Computed values

r2SCAN+rVV10 predicts that Zn substituting for Cu in CuSiO3 (Pmma) (1 in 8) (remark: not the ground state) has a net spin moment of the cell of 7 μB and a largest spin moment on one atom of 0.724 μB.
DFT (PBEsol) predicts that a Co_Mn center (15-fold site) in Mn5Si3 (manganese silicide) (P6_3/mcm, No. 193) (1/20 substitution) (remark: doubtful: the cells may be in different spin or electronic states, so their differences needn't come from the stated change) has a net spin moment of the cell of 4.767 μB.
r2SCAN meta-GGA gives a Mo_Al center in chalcopyrite copper aluminum disulfide (1/8 substitution) a net spin moment of the cell of 1 μB and a largest spin moment on one atom of 0.668 μB.
DFT (PBEsol) predicts that a Vac_Cs (q = 0) center in CsCuS (cesium copper sulfide) (Cmcm, No. 63) (simulation box of 36 atoms) (remark: doubtful: the moment doesn't fit the electron count, so bands are partly filled on this k-mesh) has a net spin moment of the cell of 0.769 μB and a largest spin moment on one atom of 0.061 μB.